{"formula": "Y3Sc2Sn3(0001) surface", "sg": "No. 193", "xc": "DFT (r2SCAN)", "r2SCAN energy change on adsorption of CH4 without dissociation [eV]": -0.33}
{"formula": "Zn2Ti3O8", "sg": "P4332", "case": "(100) surface", "xc": "DFT (r2SCAN)", "r2SCAN energy change on adsorption of CH4 without dissociation [eV]": -0.17}
{"formula": "TaWSi", "sg": "P-62m", "case": "(11-21) surface", "xc": "DFT (r2SCAN)", "r2SCAN energy change on adsorption of CH4 without dissociation [eV]": -0.42}
{"formula": "HoCoC(101) surface", "sg": "No. 131", "xc": "DFT (r2SCAN)", "r2SCAN energy change on adsorption of CH4 without dissociation [eV]": -0.30}
{"formula": "Pd3Se", "sg": "Cmcm", "case": "(001) surface", "xc": "DFT (r2SCAN)", "r2SCAN energy change on adsorption of CH4 without dissociation [eV]": -0.31}
{"formula": "AlRhO3(0001) surface", "sg": "No. 148", "xc": "DFT (r2SCAN)", "r2SCAN energy change on adsorption of CH4 without dissociation [eV]": -0.16}
{"formula": "LaNiIrGa2", "sg": "P4/nmm", "case": "(001) surface", "xc": "DFT (r2SCAN)", "r2SCAN energy change on adsorption of CH4 without dissociation [eV]": -0.15}
{"formula": "SrMnGe", "sg": "P4/nmm", "case": "(001) surface", "xc": "DFT (r2SCAN)", "r2SCAN energy change on adsorption of CH4 without dissociation [eV]": -0.10}
{"formula": "Hf2Ir2SnTe", "sg": "P-4m2", "case": "(112) surface", "xc": "DFT (r2SCAN)", "r2SCAN energy change on adsorption of CH4 without dissociation [eV]": -0.31}
{"formula": "FeSi-type OsSi", "sg": "P213", "case": "(100) surface", "xc": "DFT (r2SCAN)", "r2SCAN energy change on adsorption of CH4 without dissociation [eV]": -0.29}
{"formula": "TiW2O6(11-1) surface", "sg": "No. 14", "xc": "DFT (r2SCAN)", "r2SCAN energy change on adsorption of CH4 without dissociation [eV]": -0.57}
{"formula": "Pd11Se10(110) surface", "sg": "No. 123", "xc": "DFT (r2SCAN)", "r2SCAN energy change on adsorption of CH4 without dissociation [eV]": -0.15}
{"formula": "TiSi39C40(010) surface", "sg": "No. 6", "xc": "DFT (r2SCAN)", "r2SCAN energy change on adsorption of CH4 without dissociation [eV]": -0.37}
{"formula": "Sc4Ir7As6(111) surface", "sg": "No. 229", "xc": "DFT (r2SCAN)", "r2SCAN energy change on adsorption of CH4 without dissociation [eV]": -0.24}
{"formula": "barium zincate (BaZnO2)", "sg": "No. 152", "case": "(01-12) surface plane", "xc": "DFT (r2SCAN)", "r2SCAN energy change on adsorption of CH4 without dissociation [eV]": -0.17}
{"formula": "SnIr2TeS2(001) surface", "sg": "No. 4", "xc": "DFT (r2SCAN)", "r2SCAN energy change on adsorption of CH4 without dissociation [eV]": -0.10}
{"formula": "Ta2Ga5Al", "sg": "P21", "case": "(100) surface", "xc": "DFT (r2SCAN)", "r2SCAN energy change on adsorption of CH4 without dissociation [eV]": -0.12}
{"formula": "Na4Mg4CoBi3", "sg": "C2/m", "case": "(001) surface", "xc": "DFT (r2SCAN)", "r2SCAN energy change on adsorption of CH4 without dissociation [eV]": -0.09}
{"formula": "Zr2Nb3AlGeSi2", "sg": "P21", "case": "(100) surface", "xc": "DFT (r2SCAN)", "r2SCAN energy change on adsorption of CH4 without dissociation [eV]": -0.14}
{"formula": "Ni6RhZn3Ga2(001) surface", "sg": "No. 1", "xc": "DFT (r2SCAN)", "r2SCAN energy change on adsorption of CH4 without dissociation [eV]": -0.08}
{"formula": "LaCo2B2(001) surface", "sg": "No. 139", "xc": "DFT (r2SCAN)", "r2SCAN energy change on adsorption of CH4 without dissociation [eV]": -0.10}
{"formula": "Sc2OsGa(110) surface", "sg": "No. 225", "xc": "DFT (r2SCAN)", "r2SCAN energy change on adsorption of CH4 without dissociation [eV]": -0.14}
{"formula": "ZrCu4Ag(311) surface", "sg": "No. 216", "xc": "DFT (r2SCAN)", "r2SCAN energy change on adsorption of CH4 without dissociation [eV]": -0.24}
{"formula": "Sc5Si6(010) surface", "sg": "No. 65", "xc": "DFT (r2SCAN)", "r2SCAN energy change on adsorption of CH4 without dissociation [eV]": -0.17}
{"formula": "ZrPtGa(11-22) surface", "sg": "No. 190", "xc": "DFT (r2SCAN)", "r2SCAN energy change on adsorption of CH4 without dissociation [eV]": -0.26}
{"formula": "Ta6V13WS38(11-20) surface", "sg": "No. 147", "xc": "DFT (r2SCAN)", "r2SCAN energy change on adsorption of CH4 without dissociation [eV]": -0.08}
{"formula": "YScRu2(311) surface", "sg": "No. 225", "xc": "DFT (r2SCAN)", "r2SCAN energy change on adsorption of CH4 without dissociation [eV]": -0.18}
{"formula": "Co3NiAlSi3(011) surface", "sg": "No. 6", "xc": "DFT (r2SCAN)", "r2SCAN energy change on adsorption of CH4 without dissociation [eV]": -0.07}
{"formula": "NaAlGeO4", "sg": "I-4", "case": "(100) surface", "xc": "DFT (r2SCAN)", "r2SCAN energy change on adsorption of CH4 without dissociation [eV]": -0.25}
{"formula": "MgTi3N4", "sg": "Cmmm", "case": "(201) surface", "xc": "DFT (r2SCAN)", "r2SCAN energy change on adsorption of CH4 without dissociation [eV]": -0.10}
{"formula": "Ca2PtCuAs2(10-12) surface", "sg": "No. 187", "xc": "DFT (r2SCAN)", "r2SCAN energy change on adsorption of CH4 without dissociation [eV]": -0.15}
{"formula": "Ba2RhTaO6(100) surface", "sg": "No. 225", "xc": "DFT (r2SCAN)", "r2SCAN energy change on adsorption of CH4 without dissociation [eV]": -0.25}